Computed values

r²SCAN run on a-InGaZnO4 model prepared by cooling at 270 K/ps, O atom (bonded to 1 In, 1 Ga and 1 Zn; 3.91 Å from the defect) at interstitial H (charge +1; as a hydroxyl; nearest metals Ga at 2.5 Å, In at 2.7 Å, Zn at 3.0 Å, In at 3.2 Å and Ga at 3.6 Å) (remark: such values missed their lab check; a learned potential made the glass) finished: ¹⁷O NMR quadrupolar coupling parameter C_Q = 4.51 MHz, asymmetry parameter η of the electric field gradient tensor = 0.10